Computed values

compound; case; functional; nearest-neighbour F–B distance, charge state +2 [angstrom]; F displacement from the ideal lattice site, charge state +2 [angstrom]; nearest-neighbour F–B distance, charge state 0 [angstrom]; F displacement from the ideal lattice site, charge state 0 [angstrom]; nearest-neighbour F–B distance, charge state -1 [angstrom]; F displacement from the ideal lattice site, charge state -1 [angstrom]
h-BN; fluorine at the nitrogen position (F_{N}); hybrid DFT (HSE06); 1.63; 0.01; 1.34; 1.48; 1.33; 1.69